hydrogenated amorphous silicon, with 10% H (modelled as H12Si108), reaction Si-Si + CH3OH → Si-OCH3 + H-Si of one molecule with one Si-Si bond, at one 2.38 Å bond picked as typical, with the attacked Si bonded to 4 Si, and the leaving Si to 4 Si at angles of 96°, 110° and 131° to the bond, in the product by r2SCAN+rVV10 (remark: a learned potential made the glass; the search may have missed a lower form) → Bader charge of the attacked Si 0.73 e, Bader charge of the leaving Si 0.32 e, Bader charge of the molecule's O -1.38 e, Bader charge of the transferred H -0.65 e
Si22C22O33H66 model of organosilicate glass (SiCOH) with a methyl-to-silicon ratio of 1, reaction Si-O + CH3OH → Si-OCH3 + H-O of one molecule with one Si-O bond, reacted state of a reactive Si–O bond of 1.63 Å, one chosen for a low product, attacked Si bound to 4 O, leaving O bound to 2 Si, angle 128° to the bond by r2SCAN+rVV10 (remark: the glass is a bond-switching model) → Bader charge of the attacked Si 3.26 e, Bader charge of the leaving O -1.48 e, Bader charge of the molecule's O -1.40 e, Bader charge of the transferred H 0.66 e